We ran r²SCAN+rVV10 on MeSO3H adsorbed on amorphous SiO2 with 4.1 Si-CH3 per nm² (non-dissociative adsorption, θ = 0.69 nm⁻²) (remark: one small patch, and a learned potential made the glass) and found that its shortest H···O hydrogen-bond distance in O-H···O, adsorbate as donor is 1.82 angstrom, its largest Δr(S–O) upon adsorption is -0.028 angstrom and its largest Δr(O–H) upon adsorption is 0.018 angstrom.